* MgCd₂ZnSe₄ (#156): GGA-PBEsol (remark: doubtful) static ε_r 9.8
* HfTaNb2N4 (P-6m2), P-6m2 order with 40% unlike pairs: PBE+rVV10L N(E) within ~0.4 eV of E_F 0.247 states/eV per atom
* GeCSe₄ (#9), +2.25% shear, axes [100] and [010]: PBEsol+D3(BJ) calculated band gap E_g 1.13 eV
* CuGaO₂ (#36), +4.5% equibiaxial strain in (010): r2SCAN+rVV10 N(E) within ~0.2 eV of E_F 0.346 states/eV per atom
* Co₂CuAl₃ (#12), -3.6% equibiaxial strain in (001): PET-OMat-S (machine-learned potential) volume per atom 12.2 A^3/atom
* SbB₇N₈ (#35): DFT-LDA N(E) within ~0.4 eV of E_F 0.184 states/eV per atom
* Y₃Se₄, sheet: rSCAN (remark: doubtful) WF 5.25 eV
* InSbTe₃, sheet: GGA-PBEsol average nearest-neighbor distance 2.940 Å, distance between the outermost atomic planes 7.236 Å, lattice constant a 4.196 Å, b-axis lattice constant 7.251 Å, avg. NN distance at the In site (6 neighbors) 3.001 Å
* SnGe₃Te₄ (#12): GGA-PBEsol heat of formation -0.14 eV/atom
* polar orthorhombic ZrO₂, -0.5% equibiaxial strain in (001): rigid-ion Morse (force field) lowest zone-center optical phonon frequency (negative if imaginary) 182.7 cm^-1
* RhTi5Al6 (P4/mmm): MACE-MPA-0 (machine-learned potential) volume per atom 15.8 A^3/atom
* CuCd2GaS4 (I-42m): r²SCAN elastic Debye temperature θ_D 274.2 K
* ZrTi₃O₈ (#10), +1.5% equibiaxial strain in (100): GFN1-xTB (tight binding) volume per atom 10.0 A^3/atom
* NaBaZrBiO₆ (#119): r²SCAN lattice constant a 5.892 Å, c-axis lattice parameter 8.331 Å, calculated density 6.391 g cm⁻³, average nearest-neighbor distance 2.253 Å
* Zr2NbWC4 (C2/m), +1.2% uniaxial strain along [100]: r²SCAN maximum first-shell bond length around zirconium 2.337 Å, avg. transverse strain ε_T -0.280 %
* Rb₂SiF₆ (#225), -1% strain applied along the [111] axis: HSE06@PBE calculated band gap E_g 9.60 eV
* K₂SnGeO₄ (#5): GGA-PBEsol avg. NN distance at the Sn site (4 neighbors) 2.244 Å
* TiSnSe2Te2, sheet: r²SCAN N(E) within ~0.2 eV of E_F 0.285 states/eV per atom
* PbHfO₂S (#123), at 9 gigapascals: GGA-PBEsol calculated minimum direct band gap 1.304 eV
* Ca₃VO₄ (#221): GGA-PBEsol heat of formation -2.62 eV/atom
* HfZrO₄ (#59), (001) biaxial strain, ε_∥ = +1.6%, ε_⊥ = 0: GGA-PBE strain energy E_s 9.465 meV per atom, avg. in-plane stress (+ = tension) 8.521 GPa
* BC2N (P2221), -0.8% biaxial strain in the (010) plane: GGA-PBEsol (remark: without LO-TO splitting) highest phonon wavenumber at q = 0 (without LO–TO splitting) 1257 cm^-1
* SnZrO₃ (#160): SevenNet-l3i5 (machine-learned potential) C44 30.88 GPa, Poisson's ratio (Hill) 0.337, longitudinal acoustic velocity (polycrystalline average) 5.400 km/s, v_t (polycrystal) 2.679 km/s, elastic Debye temperature θ_D 360.4 K
* ReSTe (#186): optB88-vdW N(E) within ~0.2 eV of E_F 0.784 states/eV per atom